crystal  symmetry  case  theory  remark  result
ZnCu₂Ge  No. 225  -  G0W0@r2SCAN  -  hot-electron lifetime at 2 eV (G0W0) 11.9 fs; electron inelastic mean free path λ at 2 eV in the G0W0 approximation 14.8 nm; electron inelastic mean free path λ at 5 eV in the G0W0 approximation 3.8 nm; hot-hole lifetime at 2 eV (G0W0) 17.2 fs; G0W0 hole inelastic mean free path at 2 eV 14.0 nm
Ti₂La₂O₅S₂  No. 139  -  DFT-r2SCAN  without LO-TO splitting  highest-frequency Γ mode without LO–TO splitting 886 cm-1
NbScO₄  No. 113  non-spin-polarized  DFT-r2SCAN  -  mean atomic volume 12 A^3/atom
NbKS₂  No. 187  -  r2SCAN+rVV10, without spin-orbit coupling, over all directions  -  conduction-band effective mass 0.97 m_e
BiNb₇  No. 200  -  DFT-r2SCAN  -  net magnetization 0.0 Bohr magnetons per atom
In2Se  P-3m1  spin-orbit: if heavy  DFT-r2SCAN  -  phonon-limited resistivity at room temperature along the most conductive direction (r2SCAN, with any spin-orbit correction) 32.18 uOhm cm; maximum-to-minimum directional resistivity ratio from r2SCAN with any spin-orbit coupling correction 1.37; ρph(77 K) from Ziman's formula (r2SCAN, with any SOC correction) 8.61 uOhm cm; r2SCAN phonon-limited temperature coefficient of resistivity α at room temperature with any correction for spin-orbit coupling 0.341 % per K; τ_Drude(300 K) 5.8 fs; unscreened plasma frequency ωp from the r²SCAN functional 4.65 eV
(011) pseudobrookite-type Ti₂MgO₅ surface  -  -  r2SCAN+rVV10  -  surface energy 1.2 J m-2
ScSiSe  No. 129  -  DFT-r2SCAN  -  ρ_calc 4.47 g/cm3; E_compound − E_competing phases 164 meV per atom; atomisation energy per atom 4.87 eV atom⁻¹; DOS at EF 0.35 per eV per atom
NbTiZrCsO₇  No. 2  -  r2SCANh  -  net magnetization 0.0 Bohr magnetons per atom
BiSiTe3  R-3  -  HSE06+D3  -  E_form -0.2 eV atom⁻¹
Zn4TiMo6N12  P312  -  r2SCANh  -  calculated band gap 0.8 eV
SnGa₂Tc  No. 113  -  r2SCAN+rVV10  -  K0 117 GPa
Ba2TbInSe5  Cmc21  -  DFT-HSE06  4f levels left out  calculated minimum vertical gap between the valence and conduction bands 2.03 eV
ZnLi₂SeS  No. 156  -  DFT-r2SCAN  -  E_form -1.2 eV atom⁻¹
MgCuKSiS₄  No. 7  -  DFT-r2SCAN  without LO-TO splitting  highest-frequency Γ mode without LO–TO splitting 540 cm-1
half-Heusler RhHfSb  -  -  optB86b-vdW  -  E_form -0.9 eV atom⁻¹